First-principles data

Compound & System & Method & Remark & Transition-state energy referenced to the reactants at infinite separation [eV] & E$_a$ from the adsorbed state [eV] \\
\hline
clean (0001) facet of Ru & reaction [C6H6N]* + Al(iBu)3 → iBu* + [C6H6N]Al(iBu)2* (Al(iBu)3 = triisobutylaluminium) at a full inhibitor layer of aniline (bound by aniline → C6H6N* + ½ H2; 1.9 per nm²), 1.57 nm² cell & rev-vdW-DF2//r²SCAN+rVV10 & not checked against measurements; a higher saddle may lie on the way; an unconfirmed saddle & -1.09 & 0.59 \\